Simulation summary

At the r²SCAN level, Mn6Al2GaB6 (space group C2/m, monoclinic) (remark: doubtful: it includes the strain energy of another functional's geometry) shows an energy relative to the composition-weighted average of Mn2AlB2 and Mn2GaB2 in their Cmmm forms of 2.065 meV/atom.